{"compound": "ordered Mg0.25Cd0.5Hg0.25Te", "space_group": "I-42m, no. 121", "system": "neutral Cd_i, 40-atom cell", "method": "HSE", "remark": "doubtful", "theoretical widest band gap in the vicinity of the Fermi level [eV]": 1.172, "theoretical HOMO-LUMO energy gap ΔEHL [eV]": 0.455}
{"compound": "Ce2Cu2Mg(100)", "space_group": "P4/mbm, no. 127", "system": "3.9 Å film", "method": "rev-vdW-DF2", "electronic density of states near the Fermi level (within about 0.2 eV) [states/eV per atom]": 3.358, "spin polarisation in the vicinity of the Fermi level [%]": 66.61, "maximum local spin moment [μB]": 1.012}
{"compound": "Co2FeNi4Pt", "space_group": "Pmmm, no. 47", "method": "AM05", "electronic density of states near the Fermi level (within about 0.4 eV) [states/eV per atom]": 1.180, "spin polarisation in the vicinity of the Fermi level [%]": -56.07, "maximum local spin moment [μB]": 2.657}
{"compound": "AgLa3Se7Si", "space_group": "P6_3, no. 173", "system": "As_Se (site 1 of 3), 1 in 28", "method": "GGA-PBEsol", "M_tot per cell [μB]": 1, "maximum local spin moment [μB]": 0.192}
{"compound": "Mg2HgZn3Te6", "space_group": "P3m1", "system": "Br substituting for Te (site 1 of 6), 1 in 18", "method": "HLE16", "theoretical widest band gap in the vicinity of the Fermi level [eV]": 1.071, "theoretical HOMO-LUMO energy gap ΔEHL [eV]": 0.000}
{"compound": "In4V", "space_group": "Im-3m, no. 229", "method": "GGA-PBEsol", "magnetization M [μB/atom]": 0.18}
{"compound": "LaIrAs2", "space_group": "R-3m", "system": "neutral As-on-Ir antisite, 32-atom cell", "method": "HSE", "theoretical HOMO-LUMO energy gap ΔEHL [eV]": 0.056}
{"compound": "NbPd12Sn3", "space_group": "P4/mmm, no. 123", "method": "GGA-PBEsol", "electronic density of states near the Fermi level (within about 0.4 eV) [states/eV per atom]": 0.368}
{"compound": "Ag3AuC4N4S4", "space_group": "P1, no. 1", "method": "GGA-PBEsol", "V/N [A^3/atom]": 17.8}
{"compound": "Al2LaPd2", "space_group": "P4/nmm, no. 129", "system": "Zn_Pd (4-fold site), 1 in 16", "method": "rev-vdW-DF2", "electronic density of states near the Fermi level (within about 0.4 eV) [states/eV per atom]": 0.701}
{"compound": "CaCu2La2O6(101)", "space_group": "I4/mmm, no. 139", "system": "11.1 Å film", "method": "HSE", "theoretical band-gap energy [eV]": 0.00}
{"compound": "Mg3ZnAl3", "space_group": "P63/m", "system": "Hg substituting for Al, 1 in 12", "method": "TM", "remark": "doubtful: it includes the strain energy of another functional's geometry", "energy of substitution [eV]": -0.13}